We ran HSE06 on r2SCAN geometries on a Zn atom (neighbours O at 1.93, 1.95, 1.95 and 2.29 Å; H at 1.75 Å; nearest metal Ga at 2.88 Å; 1.75 Å from the defect) at interstitial H (charge 0; as H on metal; nearest metals Zn at 1.8 Å, Ga at 2.2 Å, In at 2.5 Å, Ga at 3.2 Å and Ga at 3.4 Å) in amorphous In-Ga-Zn-O (In:Ga:Zn = 2:3:1) (remark: a learned potential made the glass; the structure isn't a minimum in HSE06; the isotropic part lacks core polarization; this form is never the stable one in HSE06) and found that its isotropic ⁶⁷Zn hyperfine coupling constant is -35.2 MHz, its smallest-magnitude ⁶⁷Zn A-tensor principal component is -23.3 MHz, its ⁶⁷Zn hyperfine coupling Ayy (intermediate-magnitude principal value) is -38.1 MHz and its largest-magnitude principal value of the ⁶⁷Zn hyperfine tensor is -44.1 MHz.